Within GGA-PBEsol, Rh3Co13 in Cmm2, no. 35 is found to have an atomic volume of 11.0 Å^3/atom.

Within r²SCAN, ZrFe2In in P4/mmm, no. 123 (remark: doubtful: it relaxed to a cell whose proportions differ from the given one's by over 8%) is found to have a lowest optical-branch frequency at the BZ center (negative for an imaginary mode) of 103.9 1/cm.

Fe9Al2In in P-3m1, no. 164 was studied in r²SCAN, where its D(E) averaged from about 0.4 eV below to about 0.4 eV above E_F equals 0.515 states/eV per atom, its degree of spin polarisation around E_F equals -42.74 % and its maximum local spin moment equals 2.647 μ_B.

Within r²SCAN, TiZrNiSi3 in Amm2, no. 38 is found to have an atomic volume of 15.2 Å^3/atom.

Fe2NiPb in P4/mmm, no. 123 was studied in LDA, where its net magnetization equals 1.12 μB/atom.

Ta3Fe2Au in P4/mmm, no. 123 was studied in GGA-PBEsol, where its incompressibility equals 235 GPa.

BaTaCoO6 in P312 was studied in PBEsol+SOC, where its net magnetization equals 0.22 μB/atom.

Pt7Ni3 in C2/m, no. 12 (ISPIN = 1) was studied in BEEF-vdW (remark: doubtful: it includes the strain energy of another functional's geometry), where its relative energy E_rel (FM-initialized state taken as zero) equals 68.95 meV per Ni atom.

Within LDA, CuSc2AlO5 in P3m1 (remark: doubtful: it includes the strain energy of another functional's geometry) is found to have a formation energy of -3.03 eV/atom.

BaZrF6 in Fm-3m (-0.75% biaxial strain in the (110) plane) was studied in r²SCAN, where its theoretical min. direct gap equals 7.752 eV.

CsNaPdSe2 in Imm2, no. 44 was studied in r²SCAN, where its hole effective mass m_h* harmonically averaged over directions equals 0.930 m_0.

Within M06-SX, TiBrI2 in Ama2, no. 40 (+1% axial strain in the [010] direction) is found to have a maximum local spin moment of 0.954 μ_B.

Within HSE, In5C3P in P63mc, no. 186 is found to have a theoretical band gap of 0.00 eV.

BaCuZn2 in R3m was studied in rSCAN, where its atomic volume equals 23.6 Å^3/atom.

Within r²SCAN, ordered Sc0.2In0.4Al0.4N in R3m, no. 160 (20% unlike-species pairs, R3m ordering) is found to have an atomic volume of 13.3 Å^3/atom.

Sr2HfTiSe6 in P4mm was studied in GGA-PBEsol, where its D(E) averaged from about 0.2 eV below to about 0.2 eV above E_F equals 0.176 states/eV per atom.